DFT results

r²SCAN predicts that Hf₂Ni₃AuAl₂ in P3m1 has a Hf 5d contribution to N(EF) in states per eV per Hf atom of 0.37, a Ni 3d contribution to N(EF) in states per eV per Ni atom of 0.17, an Au 5d contribution to N(EF) in states per eV per Au atom of 0.041 and an Al 3p contribution to N(EF) in states per eV per Al atom of 0.15.

r2SCAN+rVV10 predicts that MnRhSe₄ in P2/m has a Mn 3d contribution to N(EF) in states per eV per Mn atom of 0.16, a Rh 4d contribution to N(EF) in states per eV per Rh atom of 0.54 and a Se 4p contribution to N(EF) in states per eV per Se atom of 0.43.